Task: estimate the HSE06 result for Cl1 Dy1 O3 Ti1 [C2/m] (remark: 4f levels left out).
Answer: calculated minimum direct band gap 4.97 eV

Q: What does HSE06 give for Sb4B3N3 [P321]?
A: The calculated minimum direct band gap is 0.73 eV and the calculated band-gap energy (incl. SOC) is 0.55 eV.

Task: estimate the HSE06 result for Al3 Hg1 Li1 O12 Si3 [P-1].
Answer: calculated minimum direct band gap 4.31 eV

Q: What does HSE06 give for C5 Si3 [P-43m]?
A: The calculated minimum direct band gap is 2.35 eV.

Q: What does HSE06 give for Bi1 O7 Sb1 Sm2 [C2221] (remark: 4f levels left out)?
A: The calculated minimum direct band gap is 3.99 eV.

Q: What does HSE06 give for F2 Na1 [Pnnm]?
A: The calculated minimum direct band gap is 4.51 eV, the mass density is 2.42 g/cm3 and the signed distance to the hull of all other phases (positive above) is 84 meV atom⁻¹.

Task: estimate the r2SCAN+U result for Ba4 Mg2 Mn1 Mo2 O18 Sr2 Zr1 [Immm].
Answer: calculated minimum direct band gap 1.78 eV

Q: What does HSE06 give for Ag5Hf2F13 [P-1]?
A: The calculated minimum direct band gap is 3.49 eV and the calculated band-gap energy (incl. SOC) is 3.29 eV.

Task: estimate the r²SCAN result for Be3 O4 Zn1 [I-42m].
Answer: calculated minimum direct band gap 5.16 eV

Task: estimate the HSE06 result for Cl8 Ge1 H8 S8 Zn7 [P1].
Answer: calculated minimum direct band gap 4.52 eV and calculated band-gap energy (incl. SOC) 4.43 eV

Experimentally, Bi2 S3 (Pnma) has a smallest direct gap of 1.7 eV (electrodeposited film).
Task: estimate the r2SCAN+rVV10 result for Bi2 S3 [Ia-3].
Answer: calculated minimum direct band gap 1.81 eV

Q: What does HSE06 give for Al2 Cd1 Cs1 Ga3 Se9 Te3 Zn3 [P1]?
A: The calculated minimum direct band gap is 2.58 eV and the calculated band-gap energy (incl. SOC) is 2.44 eV.

Task: estimate the HSE06 result for Al1 N2 Ta1 [P63/mmc].
Answer: calculated minimum direct band gap 2.20 eV and calculated band-gap energy (incl. SOC) 1.61 eV

Q: What does HSE06 give for Cd1 O2 Tl2 [P63mc]?
A: The calculated minimum direct band gap is 2.05 eV.

Q: What does HSE06 give for TeO2F2 [P21/c]?
A: The calculated minimum direct band gap is 4.18 eV and the calculated band-gap energy (incl. SOC) is 4.15 eV.

Q: What does HSE06 give for Tl2ScSbSe4 [R-3m]?
A: The calculated minimum direct band gap is 0.65 eV.

Task: estimate the HSE06 result for Hg1 O7 Zn6 [R3].
Answer: calculated minimum direct band gap 1.62 eV, mass density 6.64 g/cm3 and signed distance to the hull of all other phases (positive above) 46 meV atom⁻¹

Q: What does HSE06 give for Ba5 Nb2 O11 [C2/c]?
A: The calculated minimum direct band gap is 4.23 eV.

Task: estimate the HSE06 result for C2 Nb2 O9 [C2/m].
Answer: calculated minimum direct band gap 4.26 eV and calculated band-gap energy (incl. SOC) 3.69 eV

Q: What does HSE06 give for La7O6(O2)5 [C2/m]?
A: The calculated minimum direct band gap is 2.03 eV.

Experiment gives Li2CdSnS4 (Pmn21) a band gap of 3.26 eV (orthorhombic) and an optical gap of 3.26 eV (diffuse-reflectance spectroscopy).
Q: What does HSE06+D3 give for wurtz-stannite Li2CdSnS4?
A: The calculated minimum direct band gap is 3.20 eV, the calculated band-gap energy (incl. SOC) is 3.18 eV, the mass density is 3.59 g/cm3 and the signed distance to the hull of all other phases (positive above) is 1 meV atom⁻¹.

Task: estimate the HSE06 result for Na1 S4 Si1 Sr4 [I-4].
Answer: calculated minimum direct band gap 2.51 eV and calculated band-gap energy (incl. SOC) 2.43 eV

Q: What does HSE06 give for Ca3Al2F12 [Ia-3d]?
A: The calculated minimum direct band gap is 10.09 eV.

Q: What does HSE06 give for Al2 C11 In2 O6 Si11 [P3m1]?
A: The calculated minimum direct band gap is 2.99 eV and the calculated band-gap energy (incl. SOC) is 2.52 eV.